{"compound": "cubic MnPd", "space_group": "Pm-3m, no. 221", "method": "optB88-vdW", "enthalpy of formation [eV per atom]": -0.29}
{"compound": "orthorhombic LiGaSe2", "space_group": "Pna21, no. 33", "method": "vdW-DF3-opt2", "enthalpy of formation [eV per atom]": -0.89}
{"compound": "monoclinic Sr2InNbO6", "space_group": "P21/c, no. 14", "method": "PBEsol", "enthalpy of formation [eV per atom]": -2.70}
{"compound": "monoclinic In4(P2S6)3", "space_group": "P21/c, no. 14", "method": "r²SCAN+D4", "enthalpy of formation [eV per atom]": -0.50}